Computed values

With PBE0, we obtain for zinc blende aluminum phosphide (space group F-43m) (+2.25% shear strain between [110] and [001]) a calculated smallest direct gap of 4.945 eV. As measured, unstrained AlP (zincblende, F-43m) has a smallest direct gap of 3.62 eV (298 K).
With PBEsol, we obtain for Ga3AlN3Sb (space group P3m1) a N(E) within ~0.2 eV of E_F of 0.152 states/eV per atom.